{"formula": "HfWN", "sg": "P4/nmm", "xc": "BEEF-vdW", "remark": "without LO-TO splitting", "top optical phonon [cm⁻¹]": 568}
{"formula": "Mn2AlIn", "sg": "P4/mmm", "xc": "DFT (PBEsol)", "remark": "without LO-TO splitting", "top optical phonon [cm⁻¹]": 278}
{"formula": "In4GaP4As", "sg": "I-4m2", "xc": "DFT (PBEsol)", "remark": "without LO-TO splitting", "top optical phonon [cm⁻¹]": 333}
{"formula": "V5CuOs4", "sg": "P4/mmm", "xc": "DFT (PBEsol)", "remark": "without LO-TO splitting", "top optical phonon [cm⁻¹]": 288}
{"formula": "Pb2LaBiO6", "sg": "C2/m", "xc": "SOGGA", "remark": "without LO-TO splitting", "top optical phonon [cm⁻¹]": 618}
{"formula": "TaVCo3Cu", "sg": "R3m", "xc": "PET-OMat-S (machine-learned potential)", "remark": "without LO-TO splitting", "top optical phonon [cm⁻¹]": 407}
{"formula": "CdMg4O5", "sg": "I4/mmm", "xc": "SevenNet-0 (machine-learned potential)", "remark": "without LO-TO splitting", "top optical phonon [cm⁻¹]": 591}
{"formula": "Ni2Fe2Co3", "sg": "R3m", "xc": "MEAM (force field)", "remark": "without LO-TO splitting", "top optical phonon [cm⁻¹]": 378}